First-principles data

Within transition-state theory on ωB97M-V//r2SCAN+rVV10, the reaction [C6H5N]H* + Y(MeCp)3 → [C6H5N]Y(MeCp)2* + MeCpH (Y(MeCp)3 = tris(methylcyclopentadienyl)yttrium) at a full inhibitor layer of aniline (bound by aniline + OH* → C6H6N* + H2O; 4.2 per nm²) on amorphous HfO2 with 6.7 OH per nm² (1.19 nm² cell, gas at 10 Pa) (remark: not checked against measurements; from a constrained structure, not a true saddle; one patch of a glass that a learned potential made; the final products' energy is unknown; with estimated vibrations) is found to have a base-10 logarithm of the per-site net rate in s⁻¹ at 150 °C, assuming no competing reactions of -35.4, a base-10 logarithm of the per-site net rate in s⁻¹ at 250 °C, assuming no competing reactions of -29.2 and a base-10 logarithm of the per-site net rate in s⁻¹ at 350 °C, assuming no competing reactions of -25.0.

The reaction C5H14NSi* → CH2* + C4H12NSi* at a full inhibitor layer of (dimethylamino)trimethylsilane (bound by SiMe3(NMe2) → SiC5H14N* + ½ H2; 2.0 per nm²) on clean (110) surface of tungsten (1.48 nm² cell) was studied in transition-state theory on r2SCAN+rVV10 (remark: this method missed its lab check on layers' densities and losses; faster ways of decomposing weren't searched; the product can fall back, so it assumes a further step that takes 1 s; the products may lie far above their lowest places; with estimated vibrations), where its base-10 logarithm of the per-site net rate in s⁻¹ at 150 °C, assuming no competing reactions equals 3.1, its base-10 logarithm of the per-site net rate in s⁻¹ at 250 °C, assuming no competing reactions equals 2.3, its base-10 logarithm of the per-site net rate in s⁻¹ at 350 °C, assuming no competing reactions equals 1.8 and its base-10 logarithm of the per-site net rate in s⁻¹ at 450 °C, assuming no competing reactions equals 1.4.